Within HSE06 hybrid DFT, InGaP2(100) [zincblende (110)] with a BeTe(110) overlayer, coincidence cell 3 (remark: this method missed its lab check) is found to have a VBO (BeTe − InGaP2) of 0.11 eV and a CBO (BeTe − InGaP2) of 0.70 eV.
Within r2SCAN with hybrid band edges, the GaN–a-Si0.9Be0.1O1.9 interface (remark: a learned potential made the glass; this method failed a lab check: barrier for electrons) is found to have a conduction band offset (Si0.9Be0.1O1.9 minus GaN) of 3.824 eV.
Zr5Si3(10-10) on a NaBr(100) substrate was studied in r2SCAN+rVV10 (remark: this method failed a lab check: work of separation), where its work of separation per unit area equals 0.63 J/m².
Within r2SCAN+rVV10, Fm-3m K2Pt(110) on C2/c Y2MoO6(010) is found to have a work of separation per unit area of 0.76 J/m², a closest atomic contact across the interface of 2.52 Å and an interfacial dipole energy of -1.94 eV.
Within r2SCAN+rVV10 with HSE06 band edges, FeAs2(010) with an InGaN2(100) [wurtzite (11-20)] overlayer is found to have a VBO (InGaN2 − FeAs2) of -0.49 eV and a CBO (InGaN2 − FeAs2) of -0.22 eV.
SrSn2As2(0001) on a Cu3Sn(021) substrate was studied in r2SCAN+rVV10, where its work of separation per unit area equals 0.78 J/m², its closest atomic contact across the interface equals 2.52 Å and its contact potential across the interface equals -0.77 eV.
Si0.28125Ge0.71875/Si0.125Ge0.875 on Si(001) was studied in HSE06 with spin–orbit coupling, where its CBO (Si0.125Ge0.875 − Si0.28125Ge0.71875) equals 0.070 eV, its VBO (Si0.28125Ge0.71875 − Si0.125Ge0.875) equals -0.166 eV, its theoretical band gap of Si0.28125Ge0.71875 equals 0.630 eV and its theoretical band gap of Si0.125Ge0.875 equals 0.534 eV.
Within r2SCAN+rVV10, cubic ZnS(110) on a BaMoO4(001) substrate is found to have a work of separation per unit area of 0.45 J/m², a closest atomic contact across the interface of 2.01 Å and an interfacial dipole energy of 1.30 eV.
Within r2SCAN+rVV10, I4/mmm Pt2Si(112) on F-43m CdTe(110) is found to have a closest atomic contact across the interface of 2.69 Å and an interfacial dipole energy of 0.93 eV.
Within r2SCAN+rVV10, 1L-W0.5Mo0.5Se2/1L-WSe2 is found to have an interlayer binding energy per unit area of 17.46 meV/Å^2, a vdW gap width of 3.538 Å and an interface dipole potential step of 0.03 eV.
the interface between Zn(0001) and rhombohedral perovskite-structured LaAlO3(10−14) was studied in r2SCAN+rVV10 (remark: this method failed a lab check: a work of adhesion's change between two substrates), where its interface separation energy equals 0.80 J/m², its work of adhesion (limited to the metal's work of cohesion) equals 0.80 J/m² and its angle of contact equals 67 °.
a MnIr(101) contact to La2Si2O7(001) was studied in r2SCAN+rVV10 with HSE06 band edges (remark: this method failed a lab check: a barrier's change between two metals on one substrate), where its φBn equals 3.05 eV and its φBp equals 3.90 eV.
Fm-3m CaSe(100) on Pnma GeSe(100) was studied in r2SCAN+rVV10 with HSE06 band edges, where its VBO (CaSe − GeSe) equals -0.48 eV and its CBO (CaSe − GeSe) equals 1.04 eV.
Within r2SCAN+rVV10, LaSe(100) on a Bi12SiO20(100) substrate (remark: this method failed a lab check: work of separation) is found to have a work of separation per unit area of 1.92 J/m².
Within r2SCAN+rVV10, Ti3Ge(110) on a rhombohedral Al2O3(01-12) substrate (remark: this method failed a lab check: work of separation) is found to have a work of separation per unit area of 2.43 J/m².
XeF4(11-1) on a hexagonal CdSe(10-10) substrate was studied in r2SCAN+rVV10, where its work of separation per unit area equals 0.23 J/m², its closest atomic contact across the interface equals 2.50 Å and its interfacial dipole energy equals -0.23 eV.
Y-for-Ti substitution at the TiSi/Si interface, TiSi(101) ∥ Si(001) (incorporated dose: 0.84x10^14 at/cm2) was studied in r2SCAN meta-GGA (remark: another sort of site lies lower; an idealized interface; this method failed its lab check), where its interface segregation energy with respect to a bulk-like site in TiSi equals -0.35 eV and its change in n-type Schottky barrier height (doped − undoped) equals -0.03 eV.
Within r2SCAN+rVV10 with HSE06 band edges, Ba2SnO4(001) with a PbCl2(100) overlayer is found to have a VBO (PbCl2 − Ba2SnO4) of -0.50 eV.
Within r2SCAN meta-GGA, Ti3SiC2 on Si(111) is found to have an interfacial energy per unit area (γ_int) of 0.90 J/m².
Within r2SCAN with HSE06 band edges, YPb3 on Ge(110) (remark: this method failed its lab check) is found to have a φBn of 0.58 eV and a φBp of 0.07 eV.
Within r2SCAN+rVV10 with HSE06 band edges, a Sb(0001) contact to CaZnF4(001) (remark: this method failed a lab check: a barrier's change between two metals on one substrate) is found to have a φBn of 1.83 eV and a φBp of 5.99 eV.
an Er3Si5 contact on InP(100) was studied in r2SCAN meta-GGA, where its interfacial energy per unit area (γ_int) equals 0.03 J/m².
Within r2SCAN+rVV10, P-4m2 Si3Ge(112) [diamond structure (110)] on F-43m GaN(110) is found to have a work of separation per unit area of 2.64 J/m², a closest atomic contact across the interface of 1.78 Å and an interfacial dipole energy of 0.72 eV.
Zr5Al3C(10-11) on a Se(10-10) substrate was studied in r2SCAN+rVV10 (remark: this method failed a lab check: work of separation), where its work of separation per unit area equals 3.54 J/m².
Fm-3m GeTe(110) on Pm-3m LaAlO3(110) was studied in r2SCAN+rVV10 with HSE06 band edges, where its VBO (GeTe − LaAlO3) equals 3.62 eV and its CBO (GeTe − LaAlO3) equals -0.97 eV.
the interface between CoAl(110) and ZrO2(001) (baddeleyite type) was studied in r2SCAN+rVV10 with HSE06 band edges, where its φBn equals 1.26 eV.
CdSiAs2(101) with a CuInSe2(101) overlayer was studied in r2SCAN+rVV10 (remark: this method missed its lab check), where its VBO (CuInSe2 − CdSiAs2) equals -0.06 eV and its CBO (CuInSe2 − CdSiAs2) equals -1.15 eV.
Au(100) on a Ca4Al6O13(100) substrate was studied in r2SCAN+rVV10 (remark: this method failed a lab check: work of separation), where its work of separation per unit area equals 0.62 J/m².
Within r2SCAN meta-GGA, a La2Sn5 contact on Ge(111) is found to have an interfacial energy per unit area (γ_int) of 0.05 J/m².
SrBiO3(10-1) on a tetragonal GeO2(110) substrate was studied in r2SCAN+rVV10, where its work of separation per unit area equals 2.03 J/m², its closest atomic contact across the interface equals 1.81 Å and its interfacial dipole energy equals -2.51 eV.
Within r2SCAN+rVV10 with HSE06 band edges, P-4m2 InGaP2(100) [zincblende (110)] on P-4m2 AlInP2(100) [zincblende (110)] (remark: not checked against measurements) is found to have a VBO (InGaP2 − AlInP2) of 0.29 eV and a CBO (InGaP2 − AlInP2) of -0.11 eV.
Pm-3m FeNi3(110) on Fm-3m HgPo(110) was studied in r2SCAN+rVV10, where its work of separation per unit area equals 2.64 J/m², its closest atomic contact across the interface equals 2.53 Å and its contact potential across the interface equals -0.45 eV.